Crystal & Space group & Case & Theory & Result \\
\hline
GaAl7N8 & Cm & Bi on Ga's site, an ordered alloy & DD-RSH-CAM & nearest-neighbour Bi–N distance, charge state +2 2.05 Å; Δr(Bi) from the lattice site, q = +2 0.02 Å; nearest-neighbour Bi–N distance, charge state +1 2.15 Å; Δr(Bi) from the lattice site, q = +1 0.02 Å; nearest-neighbour Bi–N distance, charge state 0 2.20 Å; Δr(Bi) from the lattice site, q = 0 0.08 Å \\
Si$_{2}$ON$_{2}$ & Cmc2$_{1}$, No. 36 & $\mathrm{Bi_{Si}}$ defect & DFT (r2SCAN) & nearest-neighbour Bi–N distance, charge state 0 2.12 Å; Δr(Bi) from the lattice site, q = 0 0.43 Å; nearest-neighbour Bi–N distance, charge state -1 2.18 Å; Δr(Bi) from the lattice site, q = -1 0.65 Å; nearest-neighbour Bi–O distance, charge state -4 2.45 Å; Δr(Bi) from the lattice site, q = -4 1.50 Å \\